- hexagonal ScIrSn (P-62m): r²SCAN average QTAIM charge of Sc 1.62 e, average QTAIM charge of Ir -1.77 e, average QTAIM charge of Sn 0.15 e
- orthorhombic Sr2PtSn6 (Amm2): r²SCAN average QTAIM charge of Sr 1.39 e, average QTAIM charge of Pt -1.39 e, average QTAIM charge of Sn -0.23 e
- monoclinic Sr4RhAg (C2/c): r²SCAN average QTAIM charge of Sr 1.05 e, average QTAIM charge of Rh -2.17 e, average QTAIM charge of Ag -2.04 e
- monoclinic GdYO2(OH)2 (Pm): r²SCAN average QTAIM charge of Gd 2.16 e, average QTAIM charge of Y 2.24 e, average QTAIM charge of O -1.38 e, average QTAIM charge of H 0.55 e
- BaF4 (R-3m): r²SCAN average QTAIM charge of Ba 1.77 e, average QTAIM charge of F -0.44 e
- Ca2Ni2Ge (C2/c): r²SCAN average QTAIM charge of Ca 1.30 e, average QTAIM charge of Ni -0.86 e, average QTAIM charge of Ge -0.88 e
- tetragonal Li2PuTiF8 (I-4): r2SCAN+U average QTAIM charge of Li 0.92 e, average QTAIM charge of Pu 2.35 e, average QTAIM charge of Ti 2.24 e, average QTAIM charge of F -0.80 e
- orthorhombic LaAgSn2 (Cmcm): r²SCAN average QTAIM charge of La 1.50 e, average QTAIM charge of Ag -0.61 e, average QTAIM charge of Sn -0.44 e
- orthorhombic TiAgIn (Cmcm): r²SCAN average QTAIM charge of Ti 0.90 e, average QTAIM charge of Ag -0.35 e, average QTAIM charge of In -0.54 e
- trigonal Ba2NiC2 (P-3m1): r²SCAN average QTAIM charge of Ba 1.06 e, average QTAIM charge of Ni -0.30 e, average QTAIM charge of C -0.91 e
- K2Fe(SO4)2·6H2O (P21/c): r2SCAN+U average QTAIM charge of K 0.90 e, average QTAIM charge of Fe 1.54 e, average QTAIM charge of H 0.64 e, average QTAIM charge of S 4.06 e, average QTAIM charge of O -1.37 e
- monoclinic Sr2P7Cl (C2/c): r2SCAN+rVV10 average QTAIM charge of Sr 1.55 e, average QTAIM charge of P -0.32 e, average QTAIM charge of Cl -0.84 e
- hexagonal Sr5O(PO4)3 (P63/m): r²SCAN average QTAIM charge of Sr 1.68 e, average QTAIM charge of P 3.86 e, average QTAIM charge of O -1.54 e
- Ba3CaU2S9 (P-3m1): r2SCAN+rVV10 average QTAIM charge of Ba 1.60 e, average QTAIM charge of Ca 1.47 e, average QTAIM charge of U 2.15 e, average QTAIM charge of S -1.18 e
- triclinic MgTi3V5O16 (P1): r2SCAN+U average QTAIM charge of Mg 1.76 e, average QTAIM charge of Ti 2.35 e, average QTAIM charge of V 2.11 e, average QTAIM charge of O -1.21 e
- orthorhombic BaPtBi3 (Pmn21): r2SCAN+rVV10 average QTAIM charge of Ba 1.27 e, average QTAIM charge of Pt -1.00 e, average QTAIM charge of Bi -0.09 e